Computed values

According to PET-OMat-S (machine-learned potential), tetragonal W₄Ru₅Al (space group P4/mmm) (remark: without LO-TO splitting) has a highest Γ-point phonon frequency of 336 cm⁻¹.